DFT results

Task: estimate the r²SCAN result for diffusion of the pair of substitutional S and a vacancy on Al sites along the Σ11 (113)[1-10] symmetric tilt grain boundary in L12 Al3Sc (remark: not checked against measurements).
Answer: segregation energy referenced to the identical defect in bulk Al₃Sc (negative values favor segregation) -0.91 eV